Calculated properties

Calculations on HfZrSi2As2 (space group P4mm) with PET-OMAD-S (machine-learned potential) yield a bulk modulus B0 of 124 GPa.

With r²SCAN, we obtain for Ca3Ag2Sn (space group P4/mmm) (lattice parameters set to Ca3Ag2Ga values) a bulk modulus B0 of 51 GPa.

Calculations on UPS (space group P4/nmm) with r²SCAN yield a bulk modulus B0 of 93 GPa.

Calculations on RuCoCuAl (space group P4mm) with PET-OMat-S (machine-learned potential) yield a bulk modulus B0 of 174 GPa.

With r²SCAN, we obtain for NbRhAl5 (space group P4/mmm) a bulk modulus B0 of 137 GPa.

With PBEsol, we obtain for Cd5MgS5Te (space group P3m1) a bulk modulus B0 of 56 GPa.

With PET-OMat-S+D3(BJ) (machine-learned potential), we obtain for BCl3 (space group P63/m) (at 8 GPa) a bulk modulus B0 of 46 GPa.

With PET-OMat-S (machine-learned potential), we obtain for Mg3NbIr4 (space group I41/amd) a bulk modulus B0 of 167 GPa.

With SevenNet-0 (machine-learned potential), we obtain for TiZn7 (space group Fm-3m) a bulk modulus B0 of 83 GPa.

With HSE06, we obtain for Al5Sc3 (space group Cmmm) a bulk modulus B0 of 84 GPa.

Calculations on AlAsSe (space group P21/m) with rev-vdW-DF2 yield a bulk modulus B0 of 21 GPa.

With PBEsol, we obtain for TaW6Cu (space group P4/mmm) a bulk modulus B0 of 283 GPa.